{"compound": "amorphous In-Ga-Zn oxide (In:Ga:Zn = 2:3:1)", "system": "O atom (bonded to 1 In and 3 Zn at 1.97 to 2.34 Å), defect-free, quenched sample 2", "method": "HSE06 on r2SCAN geometries", "remark": "such values missed their lab check; a learned potential made the glass", "¹⁷O quadrupolar coupling constant C_Q [MHz]": -3.17}